First-principles data

## a single Co adatom on Au(111) under 1.5% of biaxial tension
transition-state theory on RPBE with r2SCAN+rVV10's prefactor results
remark: not checked against measurements; the prefactor is assumed, and may be tenfold off
surface exchange rate per path for the adatom at 25 °C: 4.1e+06 s⁻¹
surface exchange rate per path for the adatom at 100 °C: 6.3e+07 s⁻¹
surface exchange rate per path for the adatom at 250 °C: 1.4e+09 s⁻¹
surface exchange rate per path for the adatom at 400 °C: 7.8e+09 s⁻¹

## a single W adatom on one layer of pseudomorphic Zn on Cu(111)
transition-state theory on PBEsol results
remark: not checked against measurements; the adatom is only metastable, as it can enter the surface; the adatom is metastable, as it's lower once it enters or rearranges the surface; functionals disagree on its spin; the added element's arrangement is assumed; the prefactor is assumed, and may be tenfold off
surface exchange rate per path for the adatom at 25 °C: 2.6e-05 s⁻¹
surface exchange rate per path for the adatom at 100 °C: 0.10 s⁻¹
surface exchange rate per path for the adatom at 250 °C: 1400 s⁻¹
surface exchange rate per path for the adatom at 400 °C: 280000 s⁻¹

## Pb/Pt(100) (single adatom)
transition-state theory on PBEsol with r2SCAN+rVV10's prefactor results
remark: the same calculation in r2SCAN+rVV10 missed its lab check on barriers; the prefactor is assumed, and may be tenfold off
surface exchange rate per path for the adatom at 25 °C: 3.1e-06 s⁻¹
surface exchange rate per path for the adatom at 100 °C: 0.011 s⁻¹
surface exchange rate per path for the adatom at 250 °C: 130 s⁻¹
surface exchange rate per path for the adatom at 400 °C: 22000 s⁻¹

## adsorbed Pt monomer on Al(111) stretched biaxially by 1.5%
transition-state theory on RPBE results
remark: not checked against measurements; the adatom is metastable, as it's lower once it enters or rearranges the surface; the prefactor is assumed, and may be tenfold off
surface exchange rate per path for the adatom at 25 °C: 1.6e+09 s⁻¹
surface exchange rate per path for the adatom at 100 °C: 1.1e+10 s⁻¹
surface exchange rate per path for the adatom at 250 °C: 9.9e+10 s⁻¹
surface exchange rate per path for the adatom at 400 °C: 3.6e+11 s⁻¹